Calculated properties

1. monoclinic KNiO2 [C2/m]: r2SCAN meta-GGA average volume per atom 17.2 Å^3/atom
2. trigonal Sr3As4O12I2 [P-3], (0001) surface: r2SCAN+rVV10 surface energy γ 0.08 J/m^2
3. trigonal Fe6InRh5O18 [P-31m]: r2SCAN+U density ρ 6.33 g cm⁻³
4. orthorhombic BeSiN2 [Pna21]: AFQMC on the volume (against r2SCAN) relative change in cell volume on going from DFT to auxiliary-field QMC 0.4 %
5. ScIrZnGa [F-43m]: r2SCAN meta-GGA density ρ 10.27 g cm⁻³, E_coh per atom 4.53 eV/atom, D(E_F) 0.298 per eV per atom
6. Ti2RuO7 [P21/c]: r2SCAN+rVV10 net magnetization 0.00 Bohr magnetons per atom
7. CdPb2As2 [R-3m], start: HSE06: G0W0 from HSE06 with spin-orbit coupling G0W0 class margin 0.30 eV, E_inv (G0W0, negative for inverted bands) -0.30 eV
8. hexagonal Hf2SeBr2 [P6_3/mmc], (0001) surface: r2SCAN+D4 surface energy γ 0.10 J/m^2
9. ScRh3 [Pm-3m]: r2SCAN+DMFT at 600 K with a fixed double counting, paramagnetic E_g (DMFT, paramagnetic) 0.0 eV, m*/m_band (DMFT) 1.12, γ per formula unit (DMFT) 7.7 mJ/(mol K²), highest DMFT-calculated instantaneous local moment along the quantization axis 1.20 μB, largest PM-state long-lived site magnetic moment along one axis calculated with DMFT 0.06 μB
10. hexagonal MnPdGa [P6_3/mmc]: r2SCAN meta-GGA spin-spiral energy gain over the lowest collinear state 0.0 meV per magnetic atom, magnitude of the spin-spiral wave vector q 0 ° per nm, spin-spiral turn angle between the closest neighbors that turn, measured from collinear alignment 0.00 deg, fractional lowering of the spin-twist energy by competing exchange 40 %
11. Sr4CoN3 [Cmmm]: r2SCAN meta-GGA average volume per atom 21.6 Å^3/atom
12. orthorhombic BaZn4O5 [Pmn2_1]: r2SCAN meta-GGA density ρ 6.04 g cm⁻³, decomposition energy ΔE_d (compound minus competing phases) 29 meV per atom, E_coh per atom 4.07 eV/atom
13. B19 WIr, (111) surface: r2SCAN meta-GGA WF 4.94 eV
14. Ba2TiO4 [I4/mmm]: r2SCAN meta-GGA electronic part of the relative permittivity at the r²SCAN level 4.75
15. tetragonal RaBiO3 [I4/m]: HSE06 hybrid DFT calculated band gap 0.47 eV
16. orthorhombic Cr2Sn [Fmmm]: r2SCAN meta-GGA site magnetic moment (max.) 3.66 μB, saturation magnetic polarisation J_s 0.00 T, abs((N_↑ − N_↓)/(N_↑ + N_↓)) at E_F 0.00 %, ferromagnetic stabilization energy relative to the lowest competing magnetic order -463.3 meV per magnetic atom